## water interstitial (H2O or 2 OH) in a-InGaZnO$_4$ (quench rate 3 K ps⁻¹), at a site beside a void where it rests at charge 0 as two hydroxyls, with O bonded to In at 2.18 Å, In at 2.31 Å, Zn at 2.38 Å, and O bonded to Zn at 2.05 Å, In at 2.12 Å, In at 2.38 Å
HISS results
remark: a learned potential made the glass; not checked against measurements, and a related check on crystals missed; one site in one model
dissociation energy ΔE$_{diss}$ (intact molecule → two hydroxyls): -0.29 eV

## one added water molecule (whole or as two hydroxyls) in amorphous In-Ga-Zn oxide (In:Ga:Zn = 1:1:2), at a site beside a void where it rests at charge 0 as two hydroxyls, with O bonded to Ga at 1.85 Å, Zn at 2.07 Å, and O bonded to Zn at 2.03 Å, In at 2.19 Å, Zn at 2.44 Å
HSE06 (relaxed in HSE06) results
remark: a learned potential made the glass; not checked against measurements, and a related check on crystals missed; one site in one model
dissociation energy ΔE$_{diss}$ (intact molecule → two hydroxyls): -0.47 eV